Simulation summary

Within HSE06, Hf2(CN2)N2 (space group P-3m1) is found to have a calculated bandgap energy of 3.55 eV.

K4Dy3BiS8 (space group R-3m) (gap: own, wavelength: 193, period: 100, width: 30, height: 150) was studied in Meep, on r²SCAN with the gap of VASP's r²SCAN, where its WGP extinction ratio at 193 nm equals 42.7 dB and its transmission of the wire grid at 193 nm equals 28 %.